Task: estimate the r2SCAN+rVV10 result for BuPO3H2 adsorbed on dried amorphous SiO2, with strained, exposed Si and 1.4 free OH per nm² (undissociated, 0.69 molecules/nm²) (remark: one small patch, and a learned potential made the glass; the surface is metastable, as it has a lower form; at best metastable, as a reacted form is lower in r2SCAN+rVV10).
Answer: shortest bond from adsorbate O to surface Si 1.74 Å, shortest hydrogen bond (O-H···O, from the adsorbate's H to the acceptor) 1.52 Å, largest change in O-H bond length on adsorption 0.078 Å, largest change in P-O bond length on adsorption 0.067 Å and largest change in P-C bond length on adsorption -0.022 Å

Task: estimate the HISS result for the F_O defect in melt-quenched amorphous InGaZnO4 (quench rate: 270 K/ps) (O site, original bond lengths 1.82 Å (Ga), 2.14 Å (In), 2.32 Å (In), Fermi energy at the CBM, relative to ½F2 and ½O2) (remark: a learned potential made the glass; not checked against measurements; one site in one model).
Answer: formation energy (charge +1) -0.48 eV and formation energy (charge -1) 0.40 eV

Q: What does scalar-relativistic Hartree-Fock give for an isolated pair of neutral S and Tl atoms (lowest electronic state found, spin-unrestricted) (remark: unlike r2SCAN's)?
A: The net number of unpaired spins (0.3 Å apart) is 1, the net number of unpaired spins (0.35 Å apart) is 1, the net number of unpaired spins (0.4 Å apart) is 1, the net number of unpaired spins (0.45 Å apart) is 3 and the net number of unpaired spins (0.5 Å apart) is 3.

Task: estimate the r2SCAN+rVV10 result for Mg and Ta co-doped wurtzite AlN (16.7% and 8.33% of cation sites, respectively) ((0001) layer under equibiaxial strain of +1%, one Al36Mg8Ta4N48 special quasi-random cell, domain-wall-free polarity inversion through the h-BN-like layered structure) (remark: this method missed its lab check; real films switch at far lower fields).
Answer: intrinsic coercive field from the path's steepest slope (forward) 25.1 MV/cm and intrinsic coercive field from the path's steepest slope (backward) 23.5 MV/cm

Q: What does a collision-limit estimate on PBE0-D3(BJ) with Lindemann falloff give for the gas-phase reaction Ru(EtCp)2 → Ru(EtCp) + EtCp (remark: not checked against measurements)?
A: The log10 of an upper bound on the rate constant in s⁻¹ (300 °C, in 100 Pa of N2) is -29.8.

Task: estimate the B2GP-PLYP-D3(BJ)//ωB97X-D3(BJ) result for gaseous TaCl2I⁻ (quartet, anion of: dichloroiodotantalum).
Answer: electronic energy of the doublet relative to the quartet 0.21 eV

Q: What does optB88-vdW//r2SCAN+rVV10 give for the reaction [C6H15O3Si]* + Hf(MeCp)2Me(OMe) → Me* + [C6H15O3Si]Hf(MeCp)2(OMe)* (Hf(MeCp)2Me(OMe) = methoxo(methyl)bis(methylcyclopentadienyl)hafnium) at a full inhibitor layer of trimethoxy(propyl)silane (bound by Si(nPr)(OMe)3 → SiC6H15O3* + ½ H2; 1.9 per nm²) on clean Ru(0001) (A = 1.57 nm² per cell) (remark: not checked against measurements)?
A: The transition-state energy (relative to the separated reactants) is 1.21 eV, the activation barrier (from the adsorbed state) is 2.21 eV and the reaction energy (from the separated reactants to the adsorbed products) is 0.03 eV.

Q: What does DFT-r2SCAN give for an O atom (bonded to 2 In and 1 Ga; 3.69 Å from the defect) at an O vacancy holding one H (charge -1; as H on metal; the missing O was bonded to 2 In and 1 Ga; nearest metals Ga at 1.6 Å, In at 1.9 Å, In at 2.3 Å, In at 3.2 Å and Zn at 3.3 Å) in amorphous In-Ga-Zn oxide (In:Ga:Zn = 1:2:1) (remark: not checked against measurements; a learned potential made the glass; metals trap two of the electrons, and in HSE06 such forms are almost never as stable as charge +1; without the cell's charged background, about 0.2 eV higher per unit of positive charge; with the core hole its sign may differ)?
A: The initial-state O 1s binding-energy shift (relative to its element's mean in the defect-free film) is 0.31 eV and the initial-state O 1s binding-energy shift (relative to the same atom without the defect) is -0.17 eV.

Task: estimate the r2SCAN ΔSCF result for an O atom (neighbours Ga at 1.79 Å (which has 4 O), Zn at 2.02 Å (4 O), In at 2.14 Å (5 O); H at 2.22 Å; 2.22 Å from the defect) at interstitial H (charge -1; as H on metal; nearest metals Ga at 1.5 Å, Zn at 1.7 Å, Ga at 2.9 Å, Ga at 3.3 Å and Ga at 3.4 Å) in amorphous In-Ga-Zn oxide (In:Ga:Zn = 1:4:1) (remark: not checked against measurements; a learned potential made the glass; usually not the lowest form at this charge; without the cell's charged background, about 0.2 eV higher per unit of positive charge).
Answer: core-level O 1s binding-energy shift (relative to its element's mean in the defect-free film) -0.82 eV

Q: What does rev-vdW-DF2 give for a bilayer of α-In2Se3-type Ga2Se3 (fourfold side up) on α-In2Se3-type Ga2Se3 (fourfold side down) in AbBcA BcAaB stacking (stacking listed bottom to top, anions in uppercase) (remark: not checked against measurements; sensitive to the choice of valence shells)?
A: The interlayer spacing between the facing atomic planes is 3.027 Å.

Task: estimate the DFT (LDA) result for anatase TiO2 with 1 Pb for Ti and 2 interstitial H in 8 formula units (lowest arrangement found, stress-free, space group P2, the ideal anatase cell's axes a ≤ b) (remark: the same calculation in PBEsol on the r2SCAN+rVV10 structure missed its lab check).
Answer: optical permittivity along a 6.35, optical permittivity along b 6.35 and optical permittivity along c 6.01

Q: What does PBEsol + a Boltzmann size-effect model give for Cu3Au-type Rh3Hf (no grain boundaries, completely diffuse surface scattering, orientation average) (remark: not checked against measurements; its bulk resistivity comes from a calculation that missed its lab check)?
A: The thin-film resistivity at 295 K (5 nm thick) is 18.5 μΩ cm, the thin-film resistivity at 295 K (10 nm thick) is 14.8 μΩ cm, the thin-film resistivity at 295 K (20 nm thick) is 12.9 μΩ cm and the thin-film resistivity at 295 K (50 nm thick) is 11.8 μΩ cm.

Q: What does HSE06 (partly with r2SCAN force constants) + T-matrix and Boltzmann transport give for Cr at the Mg position in B1 MgO (defect charge +1, spin moment 3 μ_B, concentration 1·10²⁰ cm⁻³, neglecting scattering by free electrons and holes) (remark: the same calculation in r2SCAN missed its lab check on dopants that give free carriers; leaves out scattering by the defect's spin or reorientation)?
A: The mean phonon-defect scattering rate from the mass change alone (2 THz) is 0.14 ns⁻¹, the mean phonon-defect scattering rate from the mass change alone (3 THz) is 0.90 ns⁻¹, the mean phonon-defect scattering rate from the mass change alone (4 THz) is 4.4 ns⁻¹, the mean phonon-defect scattering rate from the mass change alone (6 THz) is 89 ns⁻¹, the mean phonon-defect scattering rate from the mass change alone (8 THz) is 44 ns⁻¹ and the mean phonon-defect scattering rate from the mass change alone (12 THz) is 16 ns⁻¹.

Task: estimate the DFT-r2SCAN result for an additional magnesium atom in the amorphous Si3N4 matrix (E_F = E_CBM − E_g/2) (remark: not checked against measurements; a learned potential made the glass; no lower charge was tried; the guest binds to a flaw of the glass in some cells).
Answer: most stable charge state 0.00 e

Q: What does harmonic transition-state theory on rev-vdW-DF2 give for the reaction Me-amd* → CH3CNCH3* + CH3N* on Al/Sc-terminated Al3Sc(111) (Me-amd: N,N'-dimethylacetamidinate) (remark: this method missed its lab check on barriers)?
A: The log10 of the forward rate constant in s⁻¹ (200 °C) is 9.5, the log10 of the forward rate constant in s⁻¹ (300 °C) is 10.0, the log10 of the forward rate constant in s⁻¹ (400 °C) is 10.4 and the log10 of the backward rate constant in s⁻¹ (300 °C, per site at unit coverages) is 1.3.

Q: What does transition-state theory on rev-vdW-DF2//r2SCAN+rVV10 give for the reaction O-H* + Hf(MeCp)2Me2 → O-Hf(MeCp)Me2* + MeCpH (Hf(MeCp)2Me2 = dimethylbis(methylcyclopentadienyl)hafnium) on amorphous TiO2 with 4.1 OH per nm² (1.46 nm² cell, gas at 10 Pa) (remark: this method missed its lab check on sticking probabilities; an upper limit; one patch of a glass that a learned potential made; with estimated vibrations)?
A: The log10 of the net rate per site in s⁻¹, ignoring competing reactions (150 °C) is -2.8, the log10 of the net rate per site in s⁻¹, ignoring competing reactions (250 °C) is -2.8, the log10 of the net rate per site in s⁻¹, ignoring competing reactions (350 °C) is -2.7 and the log10 of the net rate per site in s⁻¹, ignoring competing reactions (450 °C) is -2.7.